rev-vdW-DF2//r2SCAN+rVV10 run on clean Si(001)-2×1, calculated in a cell of four dimers, neutral Te atom on Si's site, 1.18 nm² cell (remark: r2SCAN+rVV10 missed its lab check) finished: segregation energy from the ninth to the second atomic layer, negative if favourable = -1.24 eV, E_seg, 9th → 3rd layer, between dimer rows (negative if favorable) = -0.64 eV, E(layer 4, between dimer rows) − E(layer 9) = -0.55 eV, E_seg, 9th → 6th layer (negative if favorable) = -0.27 eV